DFT results

Formula  Case  Method  Remark  Theoretical bandgap energy (counting any defect levels) [eV]
Sc-doped polar orthorhombic Hf₀.₅Zr₀.₅O₂ (Pca2₁) with Sc on 12.5% of cation sites and charge-compensating vacancies on 3.12% of O sites  (001) film, equibiaxial strain -2%, one SQS realization, cell contents Hf₁₄Zr₁₄Sc₄O₆₂  HSE06 on r²SCAN+rVV10 geometries  not checked against measurements; the polar phase is strongly distorted  5.30
lithium and gallium co-doped zinc blende ZnO, 4.17 at.% Li and 4.17 at.% Ga on the cation sublattice  relaxed lattice parameters and positions (zero stress), one Zn₄₄Li₂Ga₂O₄₈ SQS, no configurational averaging  r²SCAN+rVV10  the same calculation in HSE06 missed its lab check  1.06
12.5 cat.% Ta-doped tetragonal HfO₂ (P42/nmc) with compensating vacancies on 3.12% of cation sites  relaxed lattice parameters and positions (zero stress), one Hf₂₇Ta₄O₆₄ SQS, no configurational averaging  HSE06  not checked against measurements; the tetragonal cell is distorted, and is tetragonal only on average  5.37
Hf₀.₅Zr₀.₅O₂ in the polar orthorhombic Pca2_1 structure with La replacing 12.5% and Ce replacing 6.25% of the cations, charge-balanced by vacancies on 3.12% of the O sites  relaxed lattice parameters and positions (zero stress), one Hf₁₃Zr₁₃La₄Ce₂O₆₂ SQS, no configurational averaging  PBEsol  not checked against measurements; the polar phase is strongly distorted  1.73